Simulation summary

## AlLaO3 (space group Imma, no. 74), (1 1 0)-oriented surface, top layer a half-occupied layer of LaO3, then Al, from the bulk band edges
DFT (r2SCAN) results
ionization potential (IP): 6.2 eV

## α-Ga2O3, (01-12)-oriented surface, top layer O, then Ga, from the bulk band edges
DFT (r2SCAN) results
ionization potential (IP): 7.3 eV

## CdSe5Zn4 (space group I-4m2, no. 119), (1 0 0)-oriented surface, top layer CdSe5Zn4, then CdSe5Zn4, from the bulk band edges
DFT (r2SCAN) results
ionization potential (IP): 5.9 eV

## Ba4Zr3S10 (space group I4/mmm), (001) surface, ending in S over Ba, from the bulk band edges
hybrid DFT (HSE06) results
ionization potential (IP): 4.8 eV

## KPr(SO4)2 (space group P-1), (001) surface, ending in O over SO and O, from the bulk band edges
hybrid DFT (HSE06) results
remark: 4f levels left out
ionization potential (IP): 9.5 eV

## AgMgAlF6 (space group P-31c), (0001) surface, ending in half a plane of Ag over 3 F, from the bulk band edges
DFT (r2SCAN) results
ionization potential (IP): 5.7 eV

## Ba4Y2Fe2O11 (space group Pmc21), (010) surface, ending in O over 2 O, from the bulk band edges
r²SCAN+U results
ionization potential (IP): 4.9 eV

## Cs2Fe(SO4)2·6H2O (space group P21/c), (010) surface, ending in O over OH, from the bulk band edges
r²SCAN+U results
ionization potential (IP): 5.1 eV

## AgBF4 (space group Pnma, no. 62), (1 0 0)-oriented surface, top layer F, then 2 F (out of 3 F), B, F (out of 3 F), Ag and F, from the bulk band edges
hybrid DFT (HSE06) results
ionization potential (IP): 10.5 eV

## Zn2VO(PO4)2 (space group I4cm), (310) surface, ending in O over O, O and ZnOP, from the bulk band edges
r²SCAN+U results
ionization potential (IP): 7.6 eV

## YWO4 (space group Cmmm), (131) surface, ending in O over YWO2, from the bulk band edges
r²SCAN+U results
ionization potential (IP): 5.1 eV

## Bi2Ge2S5 (space group P-3m1, no. 164), (0001)-oriented surface, top layer S, then Bi, from the bulk band edges
r²SCAN+rVV10 results
ionization potential (IP): 5.7 eV

## weberite-type O7TaY3 (space group C222_1, no. 20), (1 1 0)-oriented surface, top layer O, then O, O and O, from the bulk band edges
hybrid DFT (HSE06) results
ionization potential (IP): 7.8 eV

## SrV3O8 (space group C2/m), (101) surface, ending in 2 O over 2 O and V, from the bulk band edges
r²SCAN+U results
ionization potential (IP): 6.5 eV

## AgCuIn2S4 (space group I-4, no. 82), (1 0 1)-oriented surface, top layer Ag, then S, from the bulk band edges
hybrid DFT (HSE06) results
ionization potential (IP): 5.9 eV

## Ba3NP (space group P6_3/mmc, no. 194), (0001)-oriented surface, top layer a half-occupied layer of N, then Ba3P, from the bulk band edges
r²SCAN+rVV10 results
ionization potential (IP): 3.4 eV

## C4H6AgN3 (space group I-42d, no. 122), (1 0 0)-oriented surface, top layer 2 H, then NH2 (out of C2NH2), 2 C, 2 C (out of C2NH2) and 2 H, from the bulk band edges
hybrid DFT (HSE06) results
ionization potential (IP): 6.4 eV

## Ba3CaO6Ru (space group R-3c, no. 167), (01-12)-oriented surface, top layer O, then BaCa, from the bulk band edges
DFT (r2SCAN) results
ionization potential (IP): 2.6 eV

## BaN2Zr (space group P4/nmm, no. 129), (1 0 1)-oriented surface, top layer Ba, then N, from the bulk band edges
DFT (r2SCAN) results
ionization potential (IP): 2.7 eV

## N3PZr (space group C2/c, no. 15), (1 1 0)-oriented surface, top layer N, then Zr, from the bulk band edges
DFT (r2SCAN) results
ionization potential (IP): 5.9 eV

## AlBCu2S4 (space group I-4, no. 82), (1 0 1)-oriented surface, top layer S, then B, S and Al, from the bulk band edges
DFT (r2SCAN) results
ionization potential (IP): 5.7 eV

## Br3H3NSc (space group P-1, no. 2), (0 1 1)-oriented surface, top layer 2 H, then Br, from the bulk band edges
hybrid DFT (HSE06) results
ionization potential (IP): 7.2 eV

## NaMnF4 (space group P21/c), (010) surface, ending in F over F, from the bulk band edges
hybrid DFT (HSE06) results
ionization potential (IP): 8.3 eV

## Ag2CdSe2SiTe2 (space group C2, no. 5), (1 0 0)-oriented surface, top layer a half-occupied layer of Ag, then Te, from the bulk band edges
r²SCAN+rVV10 results
ionization potential (IP): 5.0 eV